monoclinic Ni$_2$Cu$_3$Al$_3$ (C2/m, No. 12) was studied in WC, where its density of states N(E) averaged over approximately E$_F$ ± 0.2 eV equals 0.341 states/eV per atom.
Within PBE, rhombohedral Mn$_2$CoNiSb$_2$ (R3m, No. 160) is found to have a density of states N(E) averaged over approximately E$_F$ ± 0.2 eV of 0.360 states/eV per atom, a spin polarisation near the Fermi level of 95.20 % and a maximum site-projected spin moment of 3.335 μB.
Within LDA, monoclinic TiZrMoSi$_6$ (P2, No. 3) is found to have a density of states N(E) averaged over approximately E$_F$ ± 0.2 eV of 0.273 states/eV per atom.
Within PBE, tetragonal Cu$_3$Al (P4/mmm, No. 123) is found to have a density of states N(E) averaged over approximately E$_F$ ± 0.2 eV of 0.306 states/eV per atom and an average v$_F$ of 10.07 10⁵ m/s.